Compound; Symmetry; Case; Functional; Δμ_tot of the cell upon incorporation of a single As atom [μ_B]
Y5Zr3N8; R-3m; interstitial As; r2SCAN meta-GGA; 0.00